formula & symmetry & case & theory & remark & ΔH_f [eV atom⁻¹] \\
\hline
PbNb6Se16 & Amm2 & - & SevenNet-l3i5 (machine-learned potential) & - & -0.48 \\
RbKLiP & P63mc & - & DFT (LDA) & doubtful: it relaxed to a cell whose proportions differ from the given one's by over 8% & -0.43 \\
ordered GeSe₀.₂₅S₀.₇₅ & P1 & - & rev-vdW-DF2 & - & -0.29 \\
Hf₂SnGeO₈ & Pmmm & - & DFT-PBEsol & - & -2.66 \\
ZrPt₅Co₂ & I4/mmm & spins ferromagnetic & OFR2 & doubtful: it includes the strain energy of another functional's geometry & -0.52 \\
LiLuNiSn & F4̄3m & - & DFT-HSE06 & doubtful: it includes the strain energy of another functional's geometry & -0.65 \\
PtNi2Ga & I-4m2 & - & MS1 & doubtful: it includes the strain energy of another functional's geometry & -0.38 \\
La₄RuAg₃ & Pmm2 & - & DFT-r2SCAN & - & -0.28 \\
Pb₂Sn₂STe₃ & P4/mmm & - & WC & - & -0.36 \\
AlAuF6 & R-3 & - & WC & doubtful: it includes the strain energy of another functional's geometry & -2.03 \\
MnPd₂Ni₆ & C2/m & - & PET-OMat-S (machine-learned potential) & - & -0.03 \\
BaSrTiS4 & I4mm & - & DFT-HSE06 & - & -1.91 \\
Cd2MgSSe2 & P-3m1 & - & DFT-r2SCAN & - & -0.93 \\
Hf₂BiSb₃ & Fmm2 & - & DFT-PBEsol & - & -0.40 \\
Ca₂MgSO₆ & Fm3̄m & - & DFT-PBEsol & - & -2.33 \\
V₄SiSe₈ & F4̄3m & - & DFT-PBEsol & - & -0.70 \\
Fe4CoNi3 & P4mm & - & MACE-MPA-0 (machine-learned potential) & - & 0.00 \\
VNb2Cr2N5 & Imm2 & - & MACE-MPA-0 (machine-learned potential) & - & -0.72 \\
Sn₂GeTe₆ & R3̄ & - & optPBE-vdW & - & -0.07 \\
In₂GaYN₄ & Amm2 & - & PET-OMat-S (machine-learned potential) & - & -0.41 \\
K2UBr6 & Fm-3m & - & DFT-r2SCAN & - & -1.91 \\
HfSSe & P6₃mc & - & rev-vdW-DF2 & - & -1.53 \\
Co₂PtNi & Amm2 & - & DFT (LDA) & doubtful: it includes the strain energy of another functional's geometry & -0.04 \\
MoPt₃NiSi₇ & Pmm2 & - & PET-OMat-S (machine-learned potential) & - & -0.34 \\